| Compound | System | Method | Remark | Lasting energy change (of the relaxed slab and whatever left it, at rest, over the untouched slab and the free projectile) [eV] |
|---|---|---|---|---|
| fluorinated m-HfO₂(-111) (18.3 F/nm²) | one impact of a neutral 25 eV Ar atom, incident at 55° from the normal, on a line that passes 1.61 Å from F 1.2 Å above the top and 1.79 Å from F 0.3 Å above the top, slab at 0 K | PBEsol on r²SCAN geometries | not checked against measurements; one trajectory, not a mean; too near zero to tell its sign | 0.00 |
| Cl/Si(100) at a coverage of 10.2 atoms/nm² (starting from the clean p(2×2) buckled-dimer surface) | one impact of a neutral 25 eV Xe atom, incident along the normal, on a line that passes 1.55 Å from Cl 0.7 Å below the top and 1.81 Å from Cl 1.9 Å below the top, slab at 0 K | RPBE on r²SCAN geometries | not checked against measurements; one trajectory, not a mean | 3.16 |
| restructured form of amorphous SiO₂ with F | one impact of a neutral 25 eV Xe atom, incident along the normal, on a line that passes 0.56 Å from F 1.4 Å below the top and 0.92 Å from Si 2.3 Å below the top, slab at 0 K | r²SCAN+rVV10 on r²SCAN geometries | not checked against measurements; the slab is thin for this impact; one trajectory, not a mean; a learned potential made the glass | 3.93 |